DFT results

Within r2SCAN on HSE06 geometries, C$_{i}$–As$_{Si}$ in Si (silicon) (charge 0, spin 1/2, about Cs symmetry, nucleus: Si with 4 Si at 2.32 to 2.36 Å, 3.32 Å from the atom with the most spin, mean of 2 alike) (remark: sensitive to the k-mesh) is found to have a Voronoi atomic spin population ρ of 0.035 electrons.